{"formula": "α-PtTi(110) slab", "case": "slab thickness = 4.7 Å", "xc": "r²SCAN", "mean density of states in a window of roughly ±0.2 eV centred on EF [states/eV per atom]": 0.844}
{"formula": "Ag2Cu5(100) slab", "sg": "I4/mmm", "case": "slab thickness = 6.9 Å", "xc": "HSE06", "remark": "doubtful", "mean density of states in a window of roughly ±0.2 eV centred on EF [states/eV per atom]": 0.239}
{"formula": "CuRhSi2Zr(100) slab", "sg": "I-4m2", "case": "slab thickness = 3.7 Å", "xc": "r²SCAN", "mean density of states in a window of roughly ±0.2 eV centred on EF [states/eV per atom]": 0.607}
{"formula": "CGaMnTi", "sg": "P6_3mc", "xc": "r²SCAN", "mean density of states in a window of roughly ±0.2 eV centred on EF [states/eV per atom]": 0.602, "spin polarization P close to the Fermi level [%]": 27.40, "maximum atom-resolved spin moment [Bohr magnetons]": 2.359}
{"formula": "Au2Ga4Sc3(001) slab", "sg": "C2/m", "case": "slab thickness = 14.6 Å", "xc": "HSE12s", "mean density of states in a window of roughly ±0.2 eV centred on EF [states/eV per atom]": 0.343}
{"formula": "ScMnGe", "sg": "P-62m", "case": "(10-10) surface, 16.9 Å film", "xc": "HSE06", "mean density of states in a window of roughly ±0.2 eV centred on EF [states/eV per atom]": 0.417, "spin polarization P close to the Fermi level [%]": -38.14, "maximum atom-resolved spin moment [Bohr magnetons]": 4.016}
{"formula": "L12 Pt3V(311) slab", "case": "slab thickness = 4.7 Å", "xc": "HSE06", "mean density of states in a window of roughly ±0.2 eV centred on EF [states/eV per atom]": 0.360, "spin polarization P close to the Fermi level [%]": 28.12, "maximum atom-resolved spin moment [Bohr magnetons]": 1.733}
{"formula": "Cu3Sn", "case": "(111) surface slab, with a thickness of about 9 Å", "xc": "r²SCAN", "mean density of states in a window of roughly ±0.2 eV centred on EF [states/eV per atom]": 0.406}
{"formula": "Ga2IrSc(110) slab", "sg": "Cmcm", "case": "slab thickness = 11.5 Å", "xc": "r²SCAN", "mean density of states in a window of roughly ±0.2 eV centred on EF [states/eV per atom]": 0.467}
{"formula": "CaCu2Ga4Y(110) slab", "sg": "Amm2", "case": "slab thickness = 3.6 Å", "xc": "LDA", "mean density of states in a window of roughly ±0.2 eV centred on EF [states/eV per atom]": 0.536}
{"formula": "SrAuP", "sg": "Immm", "xc": "r²SCAN", "mean density of states in a window of roughly ±0.2 eV centred on EF [states/eV per atom]": 0.060}
{"formula": "AuMg2Sr(110) slab", "sg": "Cmcm", "case": "slab thickness = 4.1 Å", "xc": "HSE06", "mean density of states in a window of roughly ±0.2 eV centred on EF [states/eV per atom]": 0.466}